Compound, Symmetry, System, Method, Remark, Result
(100)-oriented orthorhombic intermetallic ZrTiSn2 surface, Pmn21, 6.3 Å slab, r²SCAN, -, electron work function 3.99 eV
CdMnCl4, C2/m, -, rev-vdW-DF2, doubtful, electron band mass 2.08 m0
(0001)-oriented ilmenite-type magnesium titanate surface, -, 4.6 Å slab, GGA-PBEsol, -, conduction band minimum below the vacuum level 1.55 eV
fluorite-type Al2Cu, Fm-3m, "(111) surface, 16.5 Å film", GGA-PBEsol, -, density of electronic states g(E) within roughly 0.2 eV on either side of the Fermi level 0.421 states/eV per atom
Co3Ni2Si10, P-1, "Cu substituting for Ni, 1 in 4", GGA-PBEsol, -, density of electronic states g(E) within roughly 0.4 eV on either side of the Fermi level 0.208 states/eV per atom
GeSiO4, P21/c, "(001) surface, 9.4 Å film", HSE06@PBE, -, VBM depth below vacuum 8.51 eV
trigonal La2PI2, P-3m1, "freestanding sheet, number of layers: 2", PBE+D3, -, density of electronic states g(E) within roughly 0.2 eV on either side of the Fermi level 0.359 states/eV per atom
orthorhombic Pt2GeSi, Pmn21, -, GGA-PBEsol, -, density of electronic states g(E) within roughly 0.2 eV on either side of the Fermi level 0.249 states/eV per atom
Ge2PBr, -, freestanding sheet, GGA-PBE, -, conduction band minimum below the vacuum level 4.33 eV
tetragonal Bi2GdO4I, P4/mmm, "Cd substituting for Gd, substituted fraction x = 1/4", GGA-PBEsol, -, energy of substitution 7.89 eV
MoTa3Se5S3, -, freestanding sheet, GGA-PBE, doubtful: it includes the strain energy of another functional's geometry, ΔEf -0.85 eV per atom
(0001)-oriented hexagonal gadolinium oxide surface, P-3m1, 11.7 Å slab, r2SCAN+rVV10, doubtful: it includes the strain energy of another functional's geometry, surface formation energy 1.09 J/m^2